Relaxed structures from a DFT study of cleavage through a sheet of Pd on Mo sites in the (001) plane of MoSi2 (I4/mmm); C11b structure, 2.44 Pd per nm² or 1 per 4 primitive cells of the plane, neutral cell, cut between atomic planes 1.33 Å apart, with Si outermost on both sides

They can include metastable forms, forms that only their symmetry keeps from distorting, and reference structures, such as a clean host or a free molecule. Many lattices were held, and may come from another functional. Learned potentials proposed many of the starting structures, and made any amorphous part.

A slab (11 Mo, 1 Pd and 24 Si atoms), relaxed in r2SCAN with the first 12 atoms held:
36
Lattice="6.4041 0 0 0 6.4041 0 0 0 22.9" pbc="T T F"
Si 1.601 1.601 10.159
Si 4.803 1.601 10.159
Si 1.601 4.803 10.159
Si 4.803 4.803 10.159
Mo 0 0 11.446
Mo 3.202 0 11.446
Mo 0 3.202 11.446
Mo 3.202 3.202 11.446
Si 1.601 1.601 12.734
Si 4.803 1.601 12.734
Si 1.601 4.803 12.734
Si 4.803 4.803 12.734
Si 3.205 0.002 6.366
Si 6.402 0.002 6.366
Si 3.205 3.2 6.366
Si 6.402 3.2 6.366
Mo 1.602 1.601 7.568
Mo 4.803 1.601 7.574
Mo 1.601 4.803 7.566
Mo 4.804 4.803 7.568
Si 0.001 3.203 8.852
Si 3.201 3.203 8.852
Si 0.001 6.403 8.852
Si 3.201 6.403 8.852
Si 0.059 3.261 14.064
Si 3.143 3.261 14.064
Si 0.058 6.346 14.065
Si 3.144 6.346 14.064
Pd 4.799 1.605 15.107
Mo 1.601 1.601 15.362
Mo 1.602 4.803 15.393
Mo 4.804 4.804 15.362
Si 3.311 0.109 16.628
Si 6.293 0.111 16.627
Si 3.308 3.096 16.629
Si 6.296 3.094 16.628

A periodic cell of the crystal with a sheet of the guest (Mo11PdSi24), relaxed in r2SCAN with its height free:
{"group": "C2/m", "cell": {"a": 9.057, "b": 9.057, "c": 11.953, "beta": 100.92}, "sites": [["Mo", "2c", 0, 0, 0.5], ["Mo", "4f", 0.25, 0.25, 0.5], ["Mo", "4i", 0.1663, 0.5, 0.1666], ["Mo", "4i", 0.167, 0, 0.1674], ["Mo", "8j", 0.0832, 0.2502, 0.8331], ["Pd", "2d", 0, 0.5, 0.5], ["Si", "4i", 0.0561, 0, 0.7247], ["Si", "4i", 0.0576, 0.5, 0.7299], ["Si", "4i", 0.1105, 0, 0.9435], ["Si", "4i", 0.1114, 0.5, 0.9443], ["Si", "4i", 0.2206, 0, 0.3898], ["Si", "4i", 0.2244, 0.5, 0.3898], ["Si", "8j", 0.0276, 0.2481, 0.6102], ["Si", "8j", 0.1392, 0.2495, 0.0568], ["Si", "8j", 0.1946, 0.25, 0.2788]]}
